First-principles data

Task: estimate the r²SCAN + T-matrix and Boltzmann transport result for phosphorus on the aluminum site in AlSb (neutral defects at 1e20 cm⁻³) (remark: this method missed its lab check).
Answer: reduction in lattice thermal conductivity at room temperature 69 % and extra thermal resistivity at room temperature 35 m K/kW

Q: What does RPBE//r²SCAN+rVV10 give for the removal of one surface atom as AsCl3(g) on GaAs (110) surface, bare before adsorption, with 8.9 × 10¹⁴ Cl atoms/cm² adsorbed (1.35 nm² supercell) (remark: not checked against measurements; a rebuilt layer, which a real surface needn't reach; an upper bound)?
A: The minimum removal energy over the sites sampled, any ligands coming from the surface is 2.55 eV.

Q: What does DFT (r2SCAN) give for an O atom (bonded to 1 In, 1 Ga and 1 Zn; 3.13 Å from the defect) at interstitial H (charge -1; as H on metal; nearest metals In at 1.9 Å, In at 2.0 Å, Zn at 3.3 Å, Zn at 3.3 Å and Ga at 3.3 Å) in InGaZnO$_{4}$ (amorphous) (remark: such values missed their lab check; a learned potential made the glass; usually not the lowest form at this charge)?
A: The oxygen-17 quadrupolar coupling C_Q is 6.02 MHz and the quadrupolar asymmetry is 0.54.

Task: estimate the harmonic transition-state theory on RPBE//rev-vdW-DF2 result for the MoSi$_{2}$(10$\bar{1}$1) surface reaction SiH$_{2}$CH$_{3}$* → SiHCH$_{3}$* + H* (hexagonal crystal structure, Si-terminated slab).
Answer: lg(k$_{fwd}$/s⁻¹) at 200 °C 10.2, lg(k$_{fwd}$/s⁻¹) at 300 °C 10.7, lg(k$_{fwd}$/s⁻¹) at 400 °C 11.0 and common logarithm of the rate constant of the back reaction in s⁻¹ per site, at 300 °C and unit coverages 6.7